Computed values

Q: What does GGA-PBEsol give for a (11-20)-oriented surface of RuIr (No. 187) (5.4 Å film)?
A: The surface energy per unit area is 3.72 J/m2.

Task: estimate the GGA-PBE result for neutral antisite molybdenum on the tungsten sublattice (Mo_W) in WMoCuAl5 (No. 65) (under +1.5% of biaxial strain in the (110) plane (on the ordered crystal's own axes), 32-atom cell).
Answer: average DOS within approximately ±0.4 eV of the Fermi level 0.192 states/eV per atom

Task: estimate the PET-MAD-S 1.6+D3(BJ) (machine-learned potential) result for neutral antisite indium on the arsenic sublattice (In_As) (site 1 of 3) in In2Al3P2As3 (No. 160) (30-atom cell, from the pure elements).
Answer: E_form 2.85 eV

Q: What does revPBE give for K2PdBrCl3 (Amm2)?
A: The cell volume per atom is 34.1 Å³/atom.

Task: estimate the r²SCAN result for a (11-20)-oriented surface of SrZn2N2 (No. 164) (7.1 Å film).
Answer: CBM depth below vacuum 2.81 eV

Q: What does DFT-LDA give for a sulfur atom occupying a nitrogen lattice site (S_N) in cubic spinel germanium nitride (1 in 16)?
A: The substitution energy is 2.99 eV.

Q: What does GGA-PBEsol give for AgInAsCl (No. 156)?
A: The Voigt–Reuss–Hill shear modulus is 14.58 GPa, the Hill-averaged Young's modulus is 39.31 GPa, the stiffness matrix element C11 is 70.39 GPa and the stiffness matrix element C12 is 35.77 GPa.

Task: estimate the MACE-MPA-0 (machine-learned potential) result for NiAgCu2 (No. 164).
Answer: Voigt–Reuss–Hill shear modulus 40.39 GPa, Hill-averaged Young's modulus 108.7 GPa, stiffness matrix element C11 184.2 GPa, stiffness matrix element C12 108.6 GPa, stiffness matrix element C13 70.45 GPa and stiffness matrix element C33 195.2 GPa